## N₃PZn₂ (No. 36), +1% equibiaxial strain in (010)
DFT (r2SCAN) results
average volume per atom: 10.6 Å^3/atom

## Sc₂Se₃ (No. 71), uniaxial strain ε = +1% along [010]
SCAN+rVV10 results
E_strained − E_unstrained: 0.863 meV atom⁻¹
longitudinal stress in uniaxial tension (+) or compression (−): 1.393 GPa

## CsRbP2F8 (C2), on the lattice of CsRbAs2F8
PBE0 results
calculated band-gap energy: 6.92 eV

## F₆Fe₂Sr (No. 162)
DFT-PBEsol results
mean density of states in a window of roughly ±0.2 eV centred on EF: 0.823 states/eV per atom
spin polarization ratio near the Fermi energy: -100 %
maximum local spin moment: 3.540 μ_B

## ordered In₀.₅Ga₀.₅P₀.₂₅As₀.₇₅ (No. 160), biaxially strained by +3% in the (101̄0) plane, cell otherwise fixed
DFT-PBEsol results
E_strained − E_unstrained: 19.62 meV atom⁻¹
mean in-plane normal stress in the tension-positive convention: 3.971 GPa

## ordered Al₀.₈Ga₀.₂P₀.₈As₀.₂ (No. 44)
GFN1-xTB (tight binding) results
isotropic shear modulus μ (Hill approximation): 36.18 GPa
Hill-averaged Young's modulus: 92.35 GPa
Hill-averaged Poisson ratio: 0.276
Vickers hardness (empirical model): 5.463 GPa
vL (polycrystal): 6.364 km s⁻¹
aggregate shear-wave velocity VS: 3.538 km s⁻¹

## BiLuO₆Sr₂ (No. 225)
OFR2 results
average volume per atom: 14.8 Å^3/atom

## MgScTa (No. 156)
optPBE-vdW results
average volume per atom: 21.1 Å^3/atom

## Si2SO3 (C2)
PET-OMAD-S (machine-learned potential) results
average volume per atom: 16.7 Å^3/atom

## SrSnF6 (P312), +1.8% shear strain between [11-20] and [1-100]
DFT (r2SCAN) results
remark: without LO-TO splitting
maximum zone-center phonon frequency (no LO-TO splitting): 589 cm⁻¹

## ordered BeSn₀.₅Si₀.₅P₂ (No. 82), +1% equibiaxial strain in (001)
DFT-PBEsol results
E_strained − E_unstrained: 1.713 meV atom⁻¹
mean in-plane normal stress in the tension-positive convention: 1.510 GPa

## Al₂GeZr (No. 139)
PET-OMAD-S (machine-learned potential) results
average volume per atom: 17.1 Å^3/atom